First-principles data

Rb$_2$Mg$_3$GeP$_4$ [C222, #21], S$_\text{P}$ defect, site fraction 1/16 by r²SCAN -> ΔE$_{sub}$ -1.22 eV
HfFe$_6$Ga$_6$ [Immm, #71] by HSEsol -> density of electronic states g(E) within roughly 0.4 eV on either side of the Fermi level 0.329 states/eV per atom, spin polarization P close to the Fermi level -19.70 %, maximum local spin moment 2.880 μ_B
In3AlSbAs3 [Amm2] by B3PW91 -> computed band gap E$_g$ 0.88 eV
NdBiSbO$_4$I [I4/mmm, #139] by PBEsol+SOC -> net spin moment 0.36 Bohr magnetons per atom
Ge2Si [P-3m1], neutral Ge vacancy (next to 3 Ge and 1 Si), 24-atom cell, Ge-rich by MACE-MPA-0 (machine-learned potential) -> formation energy E$_f$ 2.01 eV
BaRh$_2$In [R$\bar{3}$m, #166] by PET-OMat-S (machine-learned potential) -> formation energy from the elements -0.31 eV per atom
NaInSe2 [R-3m], (11-20) surface, 6.0 Å film by r²SCAN -> average nearest-neighbor distance ⟨d$_{NN}$⟩ 2.692 Å, film thickness (nucleus to nucleus) 4.284 Å, closest atom–atom distance 2.532 Å
La$_4$Al$_3$FeC$_4$N$_4$ [I$\bar{4}$2m, #121] by MACE-MPA-0 (machine-learned potential) -> polycrystalline shear modulus in the Voigt-Reuss-Hill approximation 59.65 GPa, Hill-averaged Young's modulus 154.0 GPa, ω$_{max}$(Γ) of the simulation cell 909.4 cm^-1, Poisson's ratio (Hill) 0.291, polycrystalline longitudinal sound velocity 5.677 km s⁻¹, transverse elastic wave velocity in the polycrystal 3.082 km s⁻¹
V7Ge [Pm-3], In substituting for Ge, 1 in 4 by r²SCAN -> a 4.765 Å, ⟨d⟩ from the doped site to its 12 NNs 2.741 Å, relative variation of the volume per atom 1.603 %
W2AlGaSe8 [Cm] by SG4 -> mixing energy relative to WAlSe$_4$ and WGaSe$_4$ in the C2/m structure 1.145 meV atom⁻¹
CsCu$_4$S$_3$ [P4/mmm, #123] by HSE -> density of electronic states g(E) within roughly 0.4 eV on either side of the Fermi level 0.359 states/eV per atom
VFe$_4$Al$_3$ [P4/mmm, #123], Sn$_\text{Al}$ defect (site 2 of 2), site fraction 1/12 by GGA-PBEsol (remark: doubtful) -> total spin magnetic moment of the cell 4.754 μ_B
Hf$_2$Si [I4/mcm, #140], Zr$_\text{Hf}$ defect, site fraction 1/16 by HSE -> ΔE$_{sub}$ -0.09 eV
BaCN2 [R-3c], B substituting for C, 1 in 12 by r²SCAN -> total spin magnetic moment of the cell 1 μ_B, maximum local spin moment 0.264 μ_B
UNi4Al [F-43m], neutral Ni-on-Al antisite, 24-atom cell by HSE -> density of electronic states g(E) within roughly 0.4 eV on either side of the Fermi level 0.675 states/eV per atom
TiAg4 [C2/m], Sc substituting for Ti, 1 in 6 by r²SCAN -> a 9.236 Å, b-axis length 3.977 Å, unit-cell parameter c 6.530 Å, ⟨d⟩ from the doped site to its 12 NNs 2.905 Å, relative variation of the volume per atom 0.805 %